Calculated properties

- 4H-silicon carbide [P6$_{3}$mc, No. 186], complex of P incorporated on the Si sublattice and a C-site vacancy, 4H polytype, charge 0, spin 1/2, on the quasi-cubic site of C and the quasi-cubic site of Si, about Cs symmetry, nucleus: C with 4 Si at 1.88 to 1.91 Å, 4.76 Å from the atom with the most spin, mean of 2 alike: HSE06 carbon-13 contact hyperfine coupling 34.6 MHz, b(¹³C) (where A∥ = a + 2b) 4.13 MHz, N↑ − N↓ in the atom's Voronoi cell 0.045 electrons, s contribution to the site's PAW-sphere spin magnetisation 0.005 electrons, l = 1 component of the spin population in the atom's PAW sphere 0.022 electrons